First-principles data

compound & symmetry & system & functional & electronic density of states near the Fermi level (within about 0.4 eV) [states/eV per atom] \\
\hline
WSi5C6 & P2 & B substituting for C (next to 3 Si and 1 W), 1 in 12 & HSE06 & 0.271 \\